Within scalar-relativistic r²SCAN, an isolated neutral N–Pb atom pair (energetically lowest electronic state obtained) is found to have a HOMO energy at 0.5 Å of -3.22 eV, a HOMO energy at 0.6 Å of -2.96 eV, a HOMO energy at 0.7 Å of -2.52 eV, a HOMO energy at 0.8 Å of -1.37 eV, a HOMO energy at 0.9 Å of -1.61 eV and a HOMO energy at 1 Å of -2.16 eV.
Within scalar-relativistic r²SCAN, an isolated neutral Ru–Tl atom pair (energetically lowest electronic state obtained) is found to have a HOMO energy at 1.5 Å of -4.25 eV, a HOMO energy at 1.6 Å of -3.76 eV, a HOMO energy at 1.8 Å of -4.07 eV, a HOMO energy at 2 Å of -4.19 eV, a HOMO energy at 2.2 Å of -3.82 eV and a HOMO energy at 2.4 Å of -3.57 eV.
Within scalar-relativistic r²SCAN, an isolated neutral Ca–As atom pair (energetically lowest electronic state obtained) is found to have a HOMO energy at 0.2 Å of -4.52 eV, a HOMO energy at 0.25 Å of -5.24 eV, a HOMO energy at 0.3 Å of -4.93 eV, a HOMO energy at 0.35 Å of -4.68 eV, a HOMO energy at 0.4 Å of -4.95 eV and a HOMO energy at 0.45 Å of -4.38 eV.
an isolated neutral Cl–Ag atom pair (energetically lowest electronic state obtained) was studied in scalar-relativistic r²SCAN, where its HOMO energy at 2 Å equals -6.62 eV.
Within scalar-relativistic r²SCAN, an isolated neutral Rh–Tl atom pair (energetically lowest electronic state obtained) is found to have a HOMO energy at 0.9 Å of -5.67 eV, a HOMO energy at 1 Å of -5.27 eV, a HOMO energy at 1.1 Å of -5.36 eV, a HOMO energy at 1.2 Å of -4.85 eV, a HOMO energy at 1.3 Å of -4.44 eV and a HOMO energy at 1.4 Å of -4.21 eV.
Within scalar-relativistic r²SCAN, an isolated neutral Zn–W atom pair (energetically lowest electronic state obtained) is found to have a HOMO energy at 1.4 Å of -4.37 eV, a HOMO energy at 1.5 Å of -4.13 eV, a HOMO energy at 1.6 Å of -3.91 eV, a HOMO energy at 1.8 Å of -4.13 eV, a HOMO energy at 2 Å of -4.25 eV and a HOMO energy at 2.2 Å of -4.33 eV.
an isolated neutral Be–W atom pair (energetically lowest electronic state obtained) was studied in scalar-relativistic r²SCAN, where its HOMO energy at 0.15 Å equals -5.26 eV, its HOMO energy at 0.2 Å equals -4.87 eV, its HOMO energy at 0.25 Å equals -5.95 eV, its HOMO energy at 0.3 Å equals -6.11 eV, its HOMO energy at 0.35 Å equals -6.27 eV and its HOMO energy at 0.4 Å equals -5.93 eV.
an isolated pair of neutral Al and Rb atoms (lowest electronic state found) was studied in scalar-relativistic r²SCAN, where its HOMO energy at 0.2 Å equals -4.77 eV, its HOMO energy at 0.25 Å equals -4.49 eV, its HOMO energy at 0.3 Å equals -4.76 eV, its HOMO energy at 0.35 Å equals -4.38 eV, its HOMO energy at 0.4 Å equals -3.47 eV and its HOMO energy at 0.45 Å equals -2.87 eV.